First-principles data

Calculations on Bi2ScInO6 in R3 with DFT-r2SCAN yield an electrons per atom (filled shells, Bi 6s) of 1.7, a band centre from the valence band top (filled shells, Bi 6s) of -8.13 eV, an electrons per atom (filled shells, Bi 6p) of 1.3, a band centre from the valence band top (filled shells, Bi 6p) of -3.34 eV, an electrons per atom (filled shells, Sc 3d) of 1.2 and a band centre from the valence band top (filled shells, Sc 3d) of -2.69 eV.
With DFT-r2SCAN, we obtain for Y₄SiSeS₂ in P2/m, no. 10 a unscreened plasma energy of free electrons of 4.35 eV, a least unscreened plasma energy over polarisations of 3.91 eV, a lowest plasmon of 17.18 eV, a sunlight absorbed by an opaque piece of 55 %, a daylight through a 10 nm film of 54 % and a width of hyperbolic range of 0.00 eV.
With DFT-r2SCAN, we obtain for Co₃Rh₂Ga₈ in Cmmm, no. 65 a states at the Fermi level of 0.40 per eV per atom.
Calculations on Rh2GeSi in Pmn21 with DFT-r2SCAN yield a formation energy of -0.69 eV/atom.
With DFT-r2SCAN, we obtain for K₄Rh₃IrS₈ in R3̄m, no. 166 a formation energy of -0.93 eV/atom.
Calculations on CuSbS2 in C2/c with DFT-r2SCAN yield an elastic constant (C44) of 19.9 GPa, an elastic constant (C55) of 16.7 GPa, an elastic constant (C66) of 31.0 GPa, an elastic constant (C15) of -11.7 GPa, an elastic constant (C25) of -3.5 GPa and an elastic constant (C35) of -14.6 GPa.
Calculations on CaAg6F8 in R-3 with DFT-r2SCAN yield an electron density of states mass of 0.54 m_e, an effective density of conduction states at 300 K of 9.9e+18 per cm³, a distance to the next conduction band of 3.80 eV, a hole mass of 19 m_e, a hole density of states mass of 31 m_e and an effective density of valence states at 300 K of 4.3e+21 per cm³.
With DFT-r2SCAN, we obtain for Ca₃Cu₄Ge₄ in Immm, no. 71 a volume of 19.0 Å³/atom.
With r2SCAN+rVV10, we obtain for SbSF in Pnma, no. 62 an energy above hull of 78 meV/atom, a cohesive energy of 3.47 eV/atom, a density of 4.99 g/cm³ and a formation energy with spin-orbit coupling of -1.204 eV/atom.
With DFT-HSE06, we obtain for CuTa₂(P₂O₇)₃ in P2₁/c, no. 14 a calculated least direct gap of 4.26 eV and a calculated band gap with spin-orbit coupling of 4.23 eV.
Calculations on manganese (Mn) in Im3̄m, no. 229 with DFT-r2SCAN yield a log moment slope with log volume of 0.57 and a hydrostatic bulk modulus of 79.6 GPa. Experimentally, Mn (I-43m) has a bulk modulus of 124 GPa (compressibility).
With r2SCAN+rVV10 shifted to the HSE06 gap, we obtain for Ba₂ZnP₂ in Ibam, no. 72 a refractive index at long wavelengths of 2.92, an electronic permittivity of 8.54, a refractive index at 589 nm of 3.48, a birefringence at long wavelengths of 0.210, a birefringence at 589 nm of 0.424 and an onset of direct absorption at 1 per μm of 1.48 eV.
Calculations on TlMnVSe₃ in Cmcm, no. 63 with DFT-r2SCAN yield a volume of 23.5 Å³/atom.
With DFT-r2SCAN, we obtain for Ni₅Si in P6̄2m, no. 189 (remark: metallic, and in good metals electrons carry most of the heat) a bulk over shear modulus of 2.96, a longitudinal sound speed of 6.28 km/s, a transverse sound speed of 3.03 km/s, a mean sound speed of 3.41 km/s, a Debye temperature of 465 K and a minimum lattice thermal conductivity of 1.4 W/(m K).
With DFT-r2SCAN, we obtain for BaCu4Si2 in I4/mcm a mean Bader charge (Ba) of 1.17 e, a mean Bader charge (Cu) of -0.14 e and a mean Bader charge (Si) of -0.30 e.
Calculations on DyBe13 in Fm-3c with DFT-r2SCAN (remark: 4f levels left out) yield a calculated band gap of 0.00 eV.
With r2SCAN+rVV10, we obtain for TlSbTeSe in R3m, no. 160 a formation energy of -0.31 eV/atom.
With DFT-r2SCAN, we obtain for Sc₅Mg₄ in I4/mmm, no. 139 a states at the Fermi level of 0.92 per eV per atom.
With DFT-r2SCAN, we obtain for LaGaTiO₅ in C2/c, no. 15 a nearest neighbours (Ga–O) of 1.83 Å, a nearest neighbours (Ti–O) of 1.90 Å and a nearest neighbours (La–O) of 2.41 Å.
Calculations on Ba₄AgSn₃O₁₂ in Im3̄m, no. 229 with DFT-r2SCAN yield a states at the Fermi level of 0.058 per eV per atom.
Calculations on KBiIn2Cl6 in R3 with r2SCAN+rVV10 yield a volume of 31.1 Å³/atom.
Calculations on Ca2Ir4SnGe3 in P-4m2 with DFT-r2SCAN yield a volume of 18.7 Å³/atom.
Calculations on Ba₁₆Nb₅N₁₉ in P1̄, no. 2 with DFT-r2SCAN yield a formation energy of -1.12 eV/atom.
Calculations on Ca₃Al₂N₄ in C2/c, no. 15 with DFT-r2SCAN yield an elastic constant (C46) of 23.6 GPa.